- adsorbate-free Rh (111) facet, surface Rh atom (bonded to 9 Rh, and to C and Al of the adsorbate; 0.2 Å above the adsorbate-free surface's top heavy atom) beside reacted AlMe2Cl (split into CH3AlCl (on Rh) and CH3 (on Rh)), coverage 1.01 × 10¹⁴ cm⁻²: r²SCAN ΔSCF on r²SCAN+rVV10 geometries (remark: its lab check passed, but had no case like this; other products may be lower) Rh 3d5/2 core-electron binding energy (CEBE) from E_F on a scale anchored to one measured line 307.17 eV, Rh 3d5/2 binding energy shift relative to the substrate peak -0.05 eV, initial-state component of the Rh 3d5/2 binding energy shift with respect to the substrate line -0.32 eV, final-state contribution to the Rh 3d5/2 core-level shift relative to the substrate peak 0.27 eV